DFT results

HLE17 run on tetragonal CaMgSi2N4 (space group I-4) finished: average electron effective mass = 0.38 m0
r2SCAN run on monoclinic Cs3RbAu2AsP (space group Pm) finished: average electron effective mass = 0.42 m0